DFT results

According to r2SCAN + spin-orbit coupling, mobile electrons in C6H18O8P2Zn [C2/c, no. 15] has a S (600 K, doping 1e+18 cm⁻³) of -624 μV/K, a S (600 K, doping 1e+19 cm⁻³) of -426 μV/K, a S (600 K, doping 1e+20 cm⁻³) of -229 μV/K and a S (600 K, doping 1e+21 cm⁻³) of -48 μV/K.

At the HSE06 + spin-orbit coupling level, mobile electrons in K5CuSb2 [R-3m, no. 166] shows a S (600 K, doping 1e+18 cm⁻³) of -384 μV/K, a S (600 K, doping 1e+19 cm⁻³) of -199 μV/K and a S (600 K, doping 1e+20 cm⁻³) of -100 μV/K.